Calculated properties

HSE06+BSE run on AlVO4 (space group F-43m) finished: binding energy Eb of the lowest-energy direct exciton = 2.836 eV, photon energy of the first optically allowed exciton resonance = 2.785 eV
HSE06 run on trigonal CaI6RhTl (space group P312) finished: calculated minimum vertical band gap = 2.426 eV